Calculated properties

Task: estimate the MS0 result for LaRhCoAs2 [P4/nmm].
Answer: N(E) within ~0.4 eV of EF 0.436 states/eV per atom

Q: What does HSE06 hybrid DFT give for the Au8AgIn2 (001) surface [Immm] (5.9 Å film) (remark: doubtful: it includes the strain energy of another functional's geometry)?
A: The surface energy γ is 0.83 J m⁻².

Task: estimate the r2SCAN meta-GGA result for Si on the Ge site (9-fold site) in LaRh6Ge4 [P-6m2] (8.33% Si).
Answer: N(E) within ~0.4 eV of EF 0.390 states/eV per atom

Q: What does r2SCAN meta-GGA give for a neutral Si monovacancy (8-fold site) in Co7Ge2Si2 [P3m1] (33-atom cell, from the pure elements) (remark: doubtful: it includes the strain energy of another functional's geometry)?
A: The E_form is 1.01 eV.

Q: What does DFT (PBEsol) give for the Ni5Ge (100) surface [Cmmm] (10.6 Å film)?
A: The N(E) within ~0.2 eV of EF is 1.264 states/eV per atom, the degree of spin polarisation around EF is -31.52 % and the largest single-site spin moment (m_max) is 0.320 μB.

Task: estimate the DFT-LDA result for Ca2CuZn4Ge3 [C222].
Answer: N(E) within ~0.4 eV of EF 0.256 states/eV per atom

Q: What does DFT (PBEsol) give for a neutral Mg monovacancy in MgHfRh4Zn2 [P4/mmm] (32-atom cell)?
A: The mean outward displacement of first-shell atoms from the defect site is -0.089 Å and the max. displacement of host atoms is 0.089 Å.

Task: estimate the DFT (PBEsol) result for the (100) surface of ScHf2Zn9 [C2/m] (4.2 Å film).
Answer: electron work function 4.22 eV

Task: estimate the HSE06 hybrid DFT result for the Na2CdTiO4 (100) surface [I-4] (12.7 Å film).
Answer: valence band maximum below the vacuum level 6.91 eV

Q: What does vdW-DF2 give for a film, in (100) orientation, of VPd2 (about 12 Å thick, with Pt for the outermost Pd)?
A: The electron work function is 5.17 eV.

Task: estimate the PET-OMAD-S (machine-learned potential) result for a neutral Ti monovacancy (site 1 of 2) in Al4Ti3C6 [R-3m] (52-atom cell, from the pure elements).
Answer: E_form 8.65 eV

Task: estimate the DFT (PBEsol) result for a neutral O monovacancy (site 3 of 3) in barium titanate (BaTiO3) [C2/m] (30-atom cell).
Answer: net spin magnetization integrated over the cell 2 μB and largest single-site spin moment (m_max) 0.356 μB

Task: estimate the rSCAN result for a 2D sheet of In4Se3S (remark: doubtful).
Answer: harmonic mean of the directional hole effective masses 3.849 m_0

Q: What does HISS give for Te on the Cl site in trigonal Na3InCl6 (1 in 24)?
A: The calculated energy separation between the highest filled and lowest empty states is 1.974 eV, the net spin magnetization integrated over the cell is 1 μB and the largest single-site spin moment (m_max) is 0.567 μB.

Task: estimate the HSE06 hybrid DFT result for TiRuSi [Pnma] (remark: doubtful: it includes the strain energy of another functional's geometry).
Answer: E_form -1.01 eV/atom

Q: What does DFT-LDA give for the WRh (110) surface [P4/mmm] (9.7 Å film) (remark: doubtful: it includes the strain energy of another functional's geometry)?
A: The surface energy γ is 3.58 J m⁻².

Q: What does DFT (PBEsol) give for a neutral He interstitial in K2PdTe2 [C2/m] (35-atom cell)?
A: The calculated largest spacing between adjacent energy levels near the Fermi level is 0.350 eV and the calculated energy separation between the highest filled and lowest empty states is 0.350 eV.

Q: What does r2SCAN meta-GGA give for the Ti3FeIr2 (110) surface [P4/mmm] (4.1 Å film)?
A: The electron work function is 4.21 eV.

Q: What does HSE06 hybrid DFT give for Ti5Pt4NiGe5 [Cm]?
A: The calculated largest spacing between adjacent energy levels near the Fermi level is 1.212 eV and the calculated energy separation between the highest filled and lowest empty states is 1.212 eV.

Task: estimate the r²SCAN+SOC result for a neutral Nb vacancy (next to 3 Nb and 5 Ru) in Nb2Ru [P-3m1] (54-atom cell).
Answer: N(E) within ~0.4 eV of EF 0.579 states/eV per atom

Task: estimate the SevenNet-l3i5 (machine-learned potential) result for Sr4RuO6 [R-3c].
Answer: arithmetic mean of the Voigt and Reuss shear moduli 42.35 GPa, Young's modulus E in the Hill approximation 110.2 GPa, second-order elastic constant C11 134.9 GPa, second-order elastic constant C12 64.42 GPa, second-order elastic constant C13 59.90 GPa and second-order elastic constant C33 201.6 GPa

Task: estimate the DFT-LDA result for Al2B3As3Sb2 [C2].
Answer: N(E) within ~0.4 eV of EF 0.113 states/eV per atom

Q: What does DFT (PBEsol) give for Cd4ZnTe5 [I-4]?
A: The electron effective mass is 0.06 m_0.

Q: What does HSE06 hybrid DFT give for S on the Se site in Pd5InSe [P4/mmm] (1 in 4) (remark: doubtful: it includes the strain energy of another functional's geometry)?
A: The energy of substitution is 0.15 eV.

Q: What does DD-r²SCANH give for RbH2SeI [Pmma]?
A: The calculated largest spacing between adjacent energy levels near the Fermi level is 6.144 eV and the calculated energy separation between the highest filled and lowest empty states is 6.144 eV.

Q: What does AM05 give for As on the P site (site 3 of 3) in InAl4P3Sb2 [Cm] (1 in 9) (remark: doubtful: it includes the strain energy of another functional's geometry)?
A: The energy of substitution is 0.11 eV.

Task: estimate the r²SCAN+rVV10 result for a neutral Nb monovacancy (next to 12 Co, 1 Nb and 3 Ta) in TaNb2WCo8 [P3m1] (36-atom cell, from the pure elements) (remark: doubtful: the cells may be in different spin or electronic states, so their differences needn't come from the stated change).
Answer: E_form -0.47 eV

Q: What does r²SCAN+rVV10 give for Bi substituting for Ti in TiC2O6 [P21/c] (1 in 4)?
A: The net spin magnetization integrated over the cell is 1 μB and the largest single-site spin moment (m_max) is 0.106 μB.

Task: estimate the r2SCAN meta-GGA result for the TaRhGe (010) surface [Pnma] (5.7 Å film).
Answer: surface energy γ 2.53 J m⁻²

Task: estimate the HSE06 hybrid DFT result for Zr3Rh2PdAl3 [P-62m].
Answer: E_form -1.01 eV/atom

Task: estimate the HSE06 hybrid DFT result for a neutral interstitial Xe atom in HfZrGe2As2 [P4mm] (24-atom cell, from the pure elements) (remark: doubtful: it includes the strain energy of another functional's geometry).
Answer: E_form 8.50 eV

Task: estimate the HSE06 hybrid DFT result for a (001) film of MnBiSe2Br (about 13 Å thick, with As for the outermost Bi).
Answer: magnetization M 1.00 μB/atom